Calculated properties

ωB97M-V/SMD//B3LYP-D4 predicts that the second transition state (TS2) in the mechanism by which H<sub>2</sub>SO<sub>4</sub> cleaves the Al–N bond of Al(OH)<sub>2</sub>(H<sub>2</sub>O)-NHAl(OH)<sub>2</sub>(H<sub>2</sub>O) (a cluster representing AlN) in water (3 further explicit waters, etchant at 1 mol/L, its parts already together, a path on which the metal first binds the new group; at this point: Al-N breaks and H transfer) has a bond order (Wiberg) of the Al–N linkage to the departing fragment of 0.06, a charge of the central Al in Knizia's intrinsic atomic orbital scheme of 1.53 e and an IAO atomic charge on the departing N atom of -1.10 e.